According to DFT (r2SCAN), As1 Cu1 Mn1 S4 in Imma has a formation energy of -0.45 eV per atom.

According to DFT (r2SCAN), Sc3CuN in Imma has a quadrupole coupling size (N) of 0.102 MHz and a highest NQR line (N) of 0.093 MHz.